| formula | space group | method | result |
|---|---|---|---|
| Mo3Zn3B | Fd-3m, No. 227 | r²SCAN | calculated density 8.79 g cm⁻³; cohesive energy 4.01 eV atom⁻¹; DOS at EF 0.582 per eV per atom |
| Ag8In8NTe15 | C2, No. 5 | HSEsol | calculated density 6.19 g cm⁻³; signed distance to the hull of all other phases (positive above) 88 meV atom⁻¹ |
| Zr2Ni3Si | P63/mmc | GGA-PBEsol | calculated density 7.78 g cm⁻³; signed distance to the hull of all other phases (positive above) 41 meV atom⁻¹; DOS at EF 0.84 per eV per atom |
| Zr5C3Bi2 | R-3m, No. 166 | r²SCAN | calculated density 8.58 g cm⁻³; signed distance to the hull of all other phases (positive above) 2 meV atom⁻¹; cohesive energy 6.40 eV atom⁻¹; DOS at EF 0.38 per eV per atom |